Crystal & Symmetry & System & Method & Remark & γ$_{surf}$ [J m-2] \\
\hline
NiAs-type NiTe & - & (10$\bar{1}$0) face, 6.9 Å film & PET-OMat-S (machine-learned potential) & - & 0.4 \\
CdZn4Te5 & I-4m2 & (100) surface, 6.6 Å film & PBEsol & doubtful: it includes the strain energy of another functional's geometry & 0.3 \\
NiCu$_{5}$ & C2/m & (0 1 0) face, 5.4 Å film & EAM (force field) & - & 1.6 \\
VRuN & I$\bar{4}$m2 & (1 0 0) face, 10.1 Å film & PBE & - & 1.4 \\
Li$_{4}$NH & I4$_{1}$/a & (0 0 1) face, 7.4 Å film & PBEsol & - & 0.9 \\
theta-Al2Cu & I4/mcm & (101) surface, 9.5 Å film & WC & doubtful: it includes the strain energy of another functional's geometry & 1.3 \\
CoPtNiAl3 & C2/m & (110) surface, 4.9 Å film & PBE & - & 1.6 \\
beta-Ga2O3 & C2/m & (100) surface, 17.9 Å film & SevenNet-0 (machine-learned potential) & - & 0.5 \\
Hf$_{3}$C$_{2}$N & C2/m & (1 0 0) face, 13.7 Å film & PET-MAD-S 1.6 (machine-learned potential) & - & 1.7 \\
BaZnPF & P4/nmm & (1 0 0) face, 8.3 Å film & PBE & - & 0.5 \\
orthorhombic MgGeN$_{2}$ & - & (1 0 0) face, 11.0 Å film & PW91 & doubtful: it includes the strain energy of another functional's geometry & 1.7 \\
PdCuSn$_{2}$ & Pnnm & (0 1 0) face, 3.5 Å film & RPBE & doubtful: it includes the strain energy of another functional's geometry & 0.6 \\
CoAuAs$_{2}$S$_{2}$ & P2$_{1}$ & (1 0 0) face, 5.9 Å film & PBE & - & 0.4 \\
orthorhombic FeSe$_{2}$ & - & (0 1 0) face, 5.8 Å film & SevenNet-l3i5 (machine-learned potential) & - & 0.8 \\
rock salt SrO & Fm$\bar{3}$m & (0 0 1) face, 12.8 Å film & PBEsol & - & 0.6 \\
PbGe$_{3}$ & P3m1 & (11$\bar{2}$0) face, 4.2 Å film & PBE & doubtful: it includes the strain energy of another functional's geometry & 0.5 \\